Calculated properties

AMSET without the carriers' screening of phonons (r²SCAN's bands fitted to HSE06's, with spin-orbit coupling) gives Y₃NTe₃ (P2₁/c, #14) a mobility of holes at 600 K by AMSET of 19 cm²/(V s), a peak power factor with holes at 600 K by AMSET of 3.1 μW/(cm K²), a Seebeck coefficient with 10¹⁹ holes per cm³ at 600 K by AMSET of 276 μV/K, a peak figure of merit with holes at 600 K for an assumed lattice of 0.16, a mobility of holes at 600 K by AMSET along the second-best axis of 14 cm²/(V s) and a rate at which polar phonons scatter holes in the pure crystal at 600 K of 185.8 per ps.

DFT (r2SCAN) predicts that CaPb2WO6 (Pa-3) has a volume of 14.9 Å³ per atom.

r²SCAN, from the Fermi surface predicts that BiCd₂Y₅ (I4/mcm, #140) has a mean plasma frequency of 1.67 eV.

DFT (r2SCAN) predicts that Sn₄As₃ (R3̄m, #166) has a density of 6.54 g/cm³, an energy above competing phases of 15 meV/atom and a states at Fermi level of 0.33 per eV per atom.